When Li3HoCl6 (10-10) in #150 is calculated with the study of adsorption in HSE06 (starting from r²SCAN+rVV10's structures), the HSE06 adsorption energy of CO is -0.43 eV.

We ran DFT-r2SCAN on KNaO2 in P63/mmc and found that its heat of formation is -1.2 eV atom⁻¹.